First-principles data

## m-HfO2, Li interstitial adjacent to Lu incorporated on the Hf sublattice
PBE0 results
remark: some electrons of Lu_Hf–Li_i(-1) may be the host's own
pairing energy ((Lu_Hf-Li_i)′ from Lu_Hf′ + Li_i×, isolated defects minus complex): 0.16 eV